| Crystal | Symmetry | Case | Method | Remark | Result |
|---|---|---|---|---|---|
| m-HfO$_2$ | - | palladium substitutional on hafnium, charge -1, spin 1/2, about C1 symmetry | PBEsol on HSE06 geometries | - | net spin on all the Hf atoms 0.04 electrons; net spin on all the O atoms 0.38 electrons; net spin on all the Pd atoms 0.58 electrons |
| HfZrO4 | Pc | Mg on Hf's site next to W on Hf's site, polar orthorhombic phase, Hf and Zr in alternate (001) planes, charge -1, spin 1/2, about C1 symmetry | HSE | - | net spin on all the Hf atoms 0.01 electrons; net spin on all the Mg atoms 0.00 electrons; net spin on all the O atoms 0.21 electrons; net spin on all the W atoms 0.75 electrons; net spin on all the Zr atoms 0.03 electrons |
| cubic In$_2$O$_3$ | - | complex formed by a magnesium substitutional on indium and a hafnium substitutional on indium, charge +1, spin 1/2, on the In site with 6 O at a mean 2.18 Å and the In site with 6 O at a mean 2.19 Å, about C1 symmetry | r²SCAN on HSE06 geometries | - | net spin on all the Hf atoms 0.00 electrons; net spin on all the In atoms -0.03 electrons; net spin on all the Mg atoms -0.01 electrons; net spin on all the O atoms 1.03 electrons |
| hafnon (HfSiO$_4$) | - | scandium substitutional on hafnium, charge +1, spin 1, about C1 symmetry | PBEsol on HSE06 geometries | a lower, rearranged state exists | net spin on all the Hf atoms -0.03 electrons; net spin on all the O atoms 2.06 electrons; net spin on all the Sc atoms -0.01 electrons; net spin on all the Si atoms -0.02 electrons |
| beta-Si$_3$N$_4$ | P6$_3$/m, No. 176 | complex formed by a vacancy on the nitrogen sublattice and a hafnium substitutional on silicon, charge 0, spin 1/2, on the N site with 3 Si at a mean 1.73 Å, about Cs symmetry | PBEsol on HSE06 geometries | - | net spin on all the Hf atoms 0.26 electrons; net spin on all the N atoms 0.30 electrons; net spin on all the Si atoms 0.44 electrons |